Calculated properties

Calculations on Y(i) in Al3Y (P6_3/mmc) with RPBE + transition-state theory with r²SCAN vibrations (remark: the same calculation in r2SCAN missed its lab check on diffusion in compounds; a lower path may exist) yield a log₁₀ of the defect's own diffusivity parallel to c (cm²/s, not multiplied by defect concentration) at 300 °C of -14.4.
Calculations on the Si adatom on Mo/Si-terminated A15 Mo3Si(100) (bulk-truncated surface, most stable termination) with PBEsol + transition-state theory with r²SCAN vibrations (remark: the same calculation in r2SCAN missed its lab check on pure metals' adatoms) yield a base-10 logarithm of the defect's surface diffusion coefficient in cm²/s along the faster of two perpendicular axes at 300 °C of -9.1, a log10 of the surface mass-transport diffusivity δD (cm³/s) at 100 °C along the faster of two perpendicular surface axes of the stoichiometric crystal of -29.4, a log10 of the surface mass-transport diffusivity δD (cm³/s) at 300 °C along the faster of two perpendicular surface axes of the stoichiometric crystal of -22.5 and a log10 of the surface mass-transport diffusivity δD (cm³/s) at 400 °C along the faster of two perpendicular surface axes of the stoichiometric crystal of -20.7.
Calculations on the Ti vacancy on Si-terminated C49 TiSi2(021) (ideal cut) with PBEsol + transition-state theory with r²SCAN vibrations (remark: the same calculation in r2SCAN missed its lab check on pure metals' adatoms; its lowest form is Si vacancy plus Ti vacancy plus Si adatom; a lower path may exist; another, rearranged cut of this plane is lower; this ideal face wouldn't be stable in equilibrium) yield a log10 D_defect (cm²/s) at 300 °C, ⊥ [100] of -27.0, a log10 of the surface-layer thickness–diffusivity product for mass transport (δD, cm^3 s^-1), 100 °C, across [100], at exact stoichiometry of -60.3, a log10 of the surface-layer thickness–diffusivity product for mass transport (δD, cm^3 s^-1), 300 °C, across [100], at exact stoichiometry of -41.9 and a log10 of the surface-layer thickness–diffusivity product for mass transport (δD, cm^3 s^-1), 400 °C, across [100], at exact stoichiometry of -36.7.
With r²SCAN + transition-state theory with r²SCAN vibrations, we obtain for Ru(i) in ruthenium monosilicide (RuSi) (Pm-3m) (remark: this method missed its lab check on diffusion in compounds; a lower path may exist) a log₁₀ of the defect's own diffusivity (cm²/s, not multiplied by defect concentration) at 300 °C of -8.1.